First-principles data

At the PBEsol on r²SCAN geometries level, Pd substituted at the W position in non-crystalline W64B20N16 (sample mean, one value per site) (remark: not checked against measurements; a learned potential made the glass; sites were chosen for an easy hop of the host's atom) shows an Eb(solute–V_W), neighbouring pair, positive for attraction of 0.31 eV, a vacancy-mediated migration barrier into an adjacent W vacancy of 0.32 eV and a vacancy-mechanism activation energy referenced to W self-diffusion, ΔEm − Eb with Eb positive for attraction of -0.73 eV. At the RPBE on r²SCAN geometries level, Au on W's site in amorphous W39Si23N38 (mean over sites) (remark: not checked against measurements; a learned potential made the glass; only 1 site gave a value; sites were chosen for an easy hop of the host's atom) shows an Eb(solute–V_W), neighbouring pair, positive for attraction of 1.34 eV and a vacancy-mechanism activation energy referenced to W self-diffusion, ΔEm − Eb with Eb positive for attraction of -1.53 eV.